Compound; Space group; Method; Shear modulus [GPa]; Young's modulus [GPa]
Fe3Ni5Si6B2; P1, No. 1; r2SCAN; 112; 288
LiTaS2; R3m; r2SCAN; 62.7; 153